Calculations on a neutral Gaᵢ center in Ga₂AlP₃ [Imm2] (30-atom cell, from the pure elements) with DFT-PBEsol yield a formation energy of 3.3 eV. With PBE+D3(BJ)+SOC, we obtain for a two-dimensional crystal of cuprous iodide [P3m1] (1 layer) a CBM effective mass of 0.39 m_0. Calculations on the (010) surface of W2MoSi6 [Fmmm] (11.8 Å film) with DFT-PBE yield a mean nearest-neighbor separation of 2.566 Å, an extent of the slab's atomic coordinates along the surface normal of 10.32 Å and a shortest interatomic distance of 2.526 Å. With DFT (LDA), we obtain for AgTeSe₂ [I4/mmm] (remark: doubtful: it includes the strain energy of another functional's geometry) an excess enthalpy over a mechanical mixture of Im3̄m AgTe₃ and Im3̄m AgSe₃ of -23.69 meV atom⁻¹. With DFT-PBEsol, we obtain for MnCoPtNi [Pmm2] an electronic DOS in a window of about ±0.2 eV centered on the Fermi energy of 1.133 states/eV per atom, an average electron speed at the Fermi level of 2.297 10⁵ m/s, a degree of spin polarisation around E_F of -14.86 % and a maximum local spin moment of 3.200 μB. Calculations on N substituting for O (site 2 of 4) in HCu2PO5 [Pnnm] (1 in 20) with DFT-PBE yield a maximum local spin moment of 0.652 μB. With SevenNet-0 (machine-learned potential), we obtain for a Sn_Ga center in luzonite-type In₀.₂₅Ga₀.₇₅As (1 in 12) a ΔE_sub of 0.6 eV. With WC, we obtain for a (001)-oriented slab of AuCu₅ (about 13 Å thick ({111} on the underlying cubic axes), with Zn for the outermost Cu) (remark: doubtful) an electronic DOS in a window of about ±0.2 eV centered on the Fermi energy of 0.360 states/eV per atom. Calculations on tetragonal SiS2 [I-42d] with DFT-PBE yield a shear modulus (VRH average) of 18.83 GPa, a Young's modulus (Voigt–Reuss–Hill average) of 45.04 GPa, an elastic stiffness constant C11 of 49.90 GPa, an elastic stiffness constant C12 of -2.72 GPa, an elastic stiffness constant C13 of 22.80 GPa and an elastic stiffness constant C33 of 46.57 GPa. With DFT-PBEsol, we obtain for a (101̄0)-oriented slab of cadmium selenide (about 15 Å thick) a computed direct gap E_g,dir of 1.003 eV. Calculations on Ni₂Cu₃ (101̄1) [R3̄m] (6.4 Å film) with DFT (r2SCAN) yield a work function φ of 4.7 eV. Calculations on ordered In₀.₅Ga₀.₅P (112̄0) [R3̄m] (5.6 Å film) with DFT-PBEsol yield a mean nearest-neighbor separation of 2.535 Å, an extent of the slab's atomic coordinates along the surface normal of 3.947 Å and a shortest interatomic distance of 2.456 Å. Calculations on BeFeNi₂ [P4/mmm] with DFT-PBE yield an enthalpy of formation of -0.2 eV/atom. Calculations on Cd substituting for In in InAlO3 [R3c] (1 in 8) with BLYP (remark: doubtful: a missing or small moment may come from starting with too little spin, or none) yield a computed largest energy gap near the Fermi level of 2.747 eV. With DFT-PBEsol, we obtain for zinc germanium nitride (010) [P2₁/c] (12.7 Å film) a surface energy σ of 1.4 J m-2. With DFT-PBE, we obtain for the (010) surface of BaSrMg2 [Cm] (8.1 Å film) a work function φ of 2.7 eV. Calculations on Na₃In₂CoO₆ (010) [C2/m] (14.1 Å film) with DFT-PBEsol yield a surface energy σ of 1.3 J m-2. Calculations on In₃AlAs₃Sb [Amm2] with hybrid DFT (HSE06) yield a computed band gap of 0.6 eV. Calculations on a neutral Ga-on-Al antisite (site 2 of 3) in InGa2Al3As2P4 [P1] (36-atom cell, from the pure elements) with r2SCAN+D4 (remark: doubtful: it includes the strain energy of another functional's geometry) yield a formation energy of 0.4 eV. With DFT-PBE, we obtain for a neutral Fᵢ center in lanthanum aluminum oxide [I4/mcm] (40-atom cell, from the pure elements) a formation energy of 1.6 eV. With DFT-PBEsol, we obtain for AlGa₃P₃As [Amm2] an orientationally averaged electronic relative permittivity ε_r,∞ of 10.63 and a static refractive index n(0) averaged over directions of 3.260. Calculations on Al substituting for Sc in Sc4InN5 [I4/m] (1 in 12) with DFT-PBE yield a lattice parameter a of 7.178 Å, a cell parameter along the c axis of 4.526 Å, a mean dopant-site bond length (CN = 6) of 2.177 Å and a relative variation of the volume per atom of -1.528 %. With rev-vdW-DF2, we obtain for a two-dimensional crystal of MoSeTe [P6₃mc] (2 layers) (remark: doubtful) an ionization potential (IP) of 4.4 eV. Calculations on a two-dimensional crystal of indium monoselenide [R3m] (2 layers) with PBE+D3(BJ) yield a mean nearest-neighbor separation of 2.656 Å, a vertical height h between the lowest and highest atoms of 13.70 Å and a mean interlayer distance of 8.323 Å. Calculations on a sheet of MgI2 with DFT (r2SCAN) yield a lattice parameter a of 4.186 Å and a vertical height h between the lowest and highest atoms of 3.331 Å. With DFT (r2SCAN), we obtain for ordered Hf₀.₅Zr₀.₅N (010) [C2/m] (7.9 Å film) a surface energy σ of 2.6 J m-2. With HSE06@PBE, we obtain for a S_Se center in WMoSeTe₃ [P3m1] (1 in 4) a computed largest energy gap near the Fermi level of 0.969 eV and a computed ε(lowest unoccupied) − ε(highest occupied) of 0.969 eV. Calculations on SiGe₃N₄O₂ [P1] with DFT-PBE (remark: doubtful) yield a hole effective mass m_h* harmonically averaged over directions of 2.551 m_0. Calculations on orthorhombic iron ditelluride with DFT (LDA) yield an enthalpy of formation of -0.2 eV/atom. In experiments on it, the formation enthalpy is -17.2 kcal/mol, or -0.249 eV/atom (298 K). With DFT-PBE, we obtain for Ga₂BAs₃ (100) [Imm2] (3.8 Å film) an electron affinity (EA) of 3.8 eV. Calculations on a neutral O vacancy (next to 1 Ge, 1 Si and 1 Sn) in SnGeSi2O8 [Cmm2] (24-atom cell) with PBE0 yield a computed largest energy gap near the Fermi level of 3.782 eV and a computed ε(lowest unoccupied) − ε(highest occupied) of 3.782 eV. Calculations on In₂NP [P3m1] with DFT-PBEsol (remark: doubtful: it includes the strain energy of another functional's geometry) yield an enthalpy of formation of 0.1 eV/atom.